First-principles data

optB88-vdW//rev-vdW-DF2 predicts that the surface reaction Al(CH3)2(ads) + MoO2I2(ads) → Al(CH3)2I(ads) + MoO2I(ads) on Mo(111) (remark: the same calculation in rev-vdW-DF2 missed its lab check; a bond is so stretched that an adsorbate may be little more than its pieces; the barrier may be far too high, as the path may not begin at the reactant's lowest pose; the path's real top is probably higher; only an estimate, as no saddle converged) has an activation barrier from the separately adsorbed reactants of 1.54 eV.
r²SCAN gives a defect pair of a substitutional yttrium impurity at the aluminum site and a native nitrogen interstitial in wurtzite AlN (space group #186) (defect charge of +3) (remark: such values missed their lab check, which had only other elements; an unsure alignment) an initial-state Al 2p binding-energy shift from the perfect crystal (one atom 5.3 Å from the defect's centre) of 1.80 eV.
PBEsol gives Hf diffusion along the Σ7 (21-30)[0001] symmetric tilt grain boundary in hcp Ru (remark: the same calculation in r2SCAN missed its lab check) a segregation energy from its most stable site in bulk Ru (negative if bound) of -2.04 eV.
PBEsol gives the band of the antisymmetric C-H stretch of CH2 bonded to C and O (mixed with the antisymmetric C-H stretch of CH3 bonded to C; one mode per cell) at the reacting site after the step O-H* + SiMe3(OEt) → O-SiMe2(OEt)* + CH4 on amorphous SiO2 with 4.1 OH/nm² (computational cell 1.5 nm² in area) (remark: not checked against measurements; one small patch, and a learned potential made the glass; the product may have lower forms) an infrared intensity (per cell, field normal to the surface) of 0.6 km/mol.
r²SCAN predicts that C on O's site with added H near the interface of amorphous SiO2 on β-Ga2O3(-201) (3.2 Å into the β-Ga2O3 from interface 1) (remark: one site in one model; a metastable level in HSE06; includes a wider rearrangement of the stack; the same calculation in HSE06 missed its lab check) has a transition level above valence band of β-Ga2O3 (+4/+3) of 0.48 eV and a transition level above valence band of β-Ga2O3 (+3/+2) of 2.55 eV.
r2SCAN on r2SCAN+rVV10 geometries predicts that a Co atom (in C6H5CoO; bonded to 6 C, and to 2 Ni of the surface) of the adsorbed product of the step CoCp(CO)2 → Co(C5H5)(CO)* + CO* on uncovered (111) face of nickel (adsorbate coverage of 1.20 per nm²) (remark: the product may have lower forms) has a Bader charge of Co (ground state) of 0.51 e, a Bader charge of Co (with the core hole, counting its charge) of 0.36 e, a local spin moment of Co (ground state) of 0.65 μB, a local spin moment of Co (with the core hole) of 0.22 μB and an adsorbate's gain of Bader electrons with the core hole (which overstates the charge transfer) of 1.03.
r2SCAN on r2SCAN+rVV10 geometries gives a (100)-cut slab of B1-MgO (Fm-3m) with 7 cationic layers and vacuum on both sides (3×3 cell with bare faces: 1 Ba substituted for Mg, 79 Å² cell, dopant layer = outermost cation layer) (remark: the same calculation in r2SCAN+rVV10 missed its lab check) a segregation energy from the film's middle (negative if favorable) of -5.763 eV per Ba.
PBEsol on HSE06 geometries predicts that a defect pair of a substitutional niobium impurity at the zirconium site and an oxygen vacancy in monoclinic ZrO2 (space group #14) (charge +2, spin 1/2, on the O site with 3 Zr at a mean 2.09 Å, about C1 symmetry, nucleus: O with 1 Nb at 2.12 Å and 3 Zr at 2.16 to 2.30 Å, 2.12 Å from the atom with the most spin) has an isotropic ¹⁷O hyperfine coupling a of -8.68 MHz, an axial ¹⁷O hyperfine coupling b (A∥ = a + 2b) of -3.93 MHz, a quadrupole coupling eQVzz/h of ¹⁷O of -0.66 MHz and a net spin on the atom (in its Voronoi cell) of 0.028 electrons.
HSE06 predicts that Ba on Hf's site next to interstitial Li in monoclinic HfO2 (space group P21/c) (charge 0, spin 1/2, about C1 symmetry, nucleus: Ba with 8 O at 2.37 to 3.21 Å, part of the defect, 4.41 Å from the atom with the most spin) (remark: this charge is never the stable one; the isotropic part lacks core polarization) has an isotropic ¹³⁷Ba hyperfine coupling a of 47.5 MHz and an axial ¹³⁷Ba hyperfine coupling b (A∥ = a + 2b) of 16.8 MHz.
HSE06 gives a defect pair of a substitutional fluorine impurity at the oxygen site and a substitutional titanium impurity at the hafnium site in ordered Hf0.5Zr0.5O2 (space group #7) (polar orthorhombic phase, Hf and Zr in alternate (001) planes, charge +2, spin 1/2, on the O site with 1 Hf and 2 Zr at a mean 2.11 Å, about C1 symmetry, nucleus: O with 1 Ti at 2.10 Å, 1 Hf at 2.16 Å, 1 O at 2.22 Å and 1 Zr at 2.36 Å, with the most spin) a principal ¹⁷O hyperfine value (smallest in size) of 27.5 MHz, a principal ¹⁷O hyperfine value (middle in size) of 29.2 MHz, a principal ¹⁷O hyperfine value (largest in size) of -248 MHz and a core-polarization part of the isotropic ¹⁷O hyperfine coupling of 80.1 MHz.
PBEsol predicts that the band of the in-plane vibration of H bonded to three Rh (the lower in wavenumber of 2 such; one mode per cell) at the reacting site before the step F* + H* → HF (earlier: HF dissociates at a bond to H) on uncovered (111) face of rhodium (computational cell 1.0 nm² in area) (remark: not checked against measurements) has an infrared intensity (per cell, field normal to the surface) of 0.0 km/mol.
ωB97M-V//r2SCAN+rVV10 gives the etch reaction AlF3(s) + 2 PEt3(g) → AlF3(PEt3)2(g) of bulk AlF3 (space group R-3c) (remark: only r2SCAN+rVV10 has a lab check's verdict) an overall reaction energy per atom removed of 0.98 eV.
transition-state theory on r2SCAN+rVV10 gives the reaction Si-N + H2 → Si-H + H-N of one molecule with one Si-N bond in a-SiCN:H with 21 at.% H (modeled as Si46N32C26H28) (for a single 1.87 Å bond selected for its low transition-state energy, attacked Si coordinated by 3 N and 1 C, leaving N by 3 Si at 108° and 133° to that bond) (remark: not checked against measurements; the glass is a bond-switching model; this glass's gap and easiest reactions may be those of defects; may be several orders of magnitude too high; no tunnelling or back reaction) a log10 of the rate constant in s⁻¹ (once the molecule is beside the bond, 25 °C) of 10.3 and a log10 of the rate per bond in s⁻¹ (in equilibrium with the gas at 1 bar, 25 °C) of -15.0.
r2SCAN+rVV10 predicts that an SnS-type monolayer of SiS (lowest form kept from a search in a 2×2 cell, on the polar form's lattice, space group Pc) (remark: not checked against measurements; the gap closes away from the polar form, so it's sensitive to the k-mesh; the gap closes, so it's sensitive to the k-mesh; only roughly relaxed, and may have returned to the polar or another known form) has an energy relative to the polar form of -392.00 meV per 4-atom cell.
HSE06 on r2SCAN geometries gives a Zn atom (bonded to 4 O; 2.47 Å from the defect) at interstitial H (charge -1; as H on metal; nearest metals In at 1.8 Å, Zn at 2.5 Å, Ga at 2.9 Å, In at 3.1 Å and Ga at 3.1 Å) in a-InGaZnO4 (cooling rate 3 K/ps) (remark: such values missed their lab check; a learned potential made the glass; usually not the lowest form at this charge; includes a lasting rearrangement of the glass; the sign means little, as η is near 1) a quadrupole coupling C_Q of ⁶⁷Zn of 24.1 MHz.
r2SCAN+rVV10 predicts that the etch step NF3(g) → 2 F (each on 1 Al) + NF (on 2 Al and 2 O), with the surface's Al-O formed, and Al-O parted (NF3 breaking its N-F bond) on amorphous Al2O3 (bare surface) (simulation box with 1.11 nm² in-plane area) (remark: one patch of a glass that a learned potential made; charges from the smooth valence density) has a Bader charge of the reacting O atom at the transition state of -1.61 e, a Bader charge of the reacting Al atom at the transition state of 2.48 e, a Bader charge of the reacting N atom at the transition state of 0.94 e and a Bader charge of the reacting F atom at the transition state of -0.47 e.
PBEsol gives layered hexagonal (held flat) AlN with Ca on 8.33% of the cation sites and Ti on 8.33% of the cation sites (clamped to the wurtzite phase's (0001) plane at -1% biaxial strain, one quasi-random Al40Ca4Ti4N48 cell) (remark: not checked against measurements) a lattice constant a of 3.155 Å and a lattice constant c of 4.513 Å.
DD-r2SCAN + one-dimensional multiphonon theory with HSE06 coupling predicts that a substitutional boron impurity at the silicon site in zinc-blende SiC (net spin moment: 1 μB for charge 0, 0 μB for charge -1) (remark: such values missed their lab check badly, and real capture can be far faster) has a direct multiphonon capture cross-section at 300 K (electron capture at charge 0) of 2.4e-17 cm².
r²SCAN gives a defect pair of a substitutional boron impurity at the gallium site and a substitutional oxygen impurity at the arsenic site in ZB GaAs (charge +1, Cs symmetry, local vibrational mode: the highest of 4, mainly a stretch of O-B) (remark: the structure may be metastable in r2SCAN) a harmonic wavenumber of 1291 cm-1, a harmonic wavenumber (64-site cell, one k-point) of 1301 cm-1, a harmonic wavenumber (¹⁸O in place of ¹⁶O at the defect's O) of 1263 cm-1 and a harmonic wavenumber (¹⁰B in place of ¹¹B at the defect's B) of 1330 cm-1.
LAK with a full core hole on r2SCAN geometries gives an O atom (neighbours Zn at 1.92 Å (which has 4 O), Zn at 1.94 Å (5 O), In at 2.12 Å (5 O), In at 2.23 Å (6 O)) in amorphous ternary oxide containing indium and zinc in a mole ratio of 1 to 3 (no defects, quench #7, broadening = 1 eV, energy calibrated to expt. ZnO peak) (remark: such values missed their lab check; a learned potential made the glass) an onset of the O K-edge absorption (where the cross-section reaches 0.25 Mb) of 532.06 eV, a centroid of the O K-edge absorption (over 528 to 548 eV) of 538.68 eV, a peak energy of the O K-edge absorption (1st of 2 peaks) of 534.6 eV and a peak energy of the O K-edge absorption (2nd of 2 peaks) of 537.7 eV.
r2SCAN+rVV10 + harmonic transition-state theory on rescaled r2SCAN geometries and vibrations gives interstitial chlorine diffusion in intermetallic TiAl (space group #123) (slowest axis, ∥ (001) plane) (remark: not checked against measurements; run without spin, though r2SCAN would give the crystal moments; most of the impurity would be trapped at vacancies, so a measured diffusivity would be lower) a log10 of the diffusivity in m²/s (100 °C) of -29.1, a log10 of the diffusivity in m²/s (400 °C) of -18.8, a log10 of the diffusivity in m²/s (800 °C) of -14.0, an activation energy of diffusion (Arrhenius slope at 400 °C) of 1.72 eV and a log10 of the diffusion prefactor D0 in m²/s (400 °C) of -5.9.
DD-PBE0 on HSE06 geometries gives a defect pair of a substitutional lithium impurity at the gallium site and a substitutional scandium impurity at the gallium site in wurtzite GaN (space group #186) (charge -1, spin 1/2, about C1 symmetry, nucleus: Ga with 4 N at 1.92 to 1.95 Å, 1.95 Å from the atom with the most spin) (remark: the isotropic part lacks core polarization) an isotropic ⁶⁹Ga hyperfine coupling a of -89.6 MHz and an axial ⁶⁹Ga hyperfine coupling b (A∥ = a + 2b) of 2.69 MHz.
LAK on r2SCAN geometries gives a Ga atom (bonded to 5 O; to 4 O without the defect; 3.51 Å from the defect) at an O vacancy (charge +2; the missing O was bonded to 3 Ga; nearest metals Ga at 1.9 Å, Ga at 2.4 Å, Ga at 2.7 Å, Ga at 3.0 Å and Ga at 3.2 Å) in amorphous Ga2O3 (remark: such values missed their lab check; a learned potential made the glass) a quadrupole coupling C_Q of ⁷¹Ga of -19.4 MHz.
r2SCAN+rVV10 predicts that the isolated Cr adatom on Ir(111) at an A step (square microfacet) (remark: this method missed its lab check on metal adatoms) has an adsorption energy at the step's foot, from the free atom (negative if bound) of -4.715 eV.